Simulation summary

At the PBE0-D3(BJ) level, the gas-phase reaction ZnClBr → ZnCl + Br shows a Zn-Br bond length to the leaving ligand in the reactant of 2.198 Å, a total bond order to the leaving ligand (Wiberg-Mayer analysis) of 0.56, a k_rel (relaxed force constant) of the bond undergoing dissociation of 234 N/m, a Bader charge of the leaving ligand in the reactant of -0.48 e and a bond snapping energy (electronic, unrelaxed fragments) of 390 kJ/mol.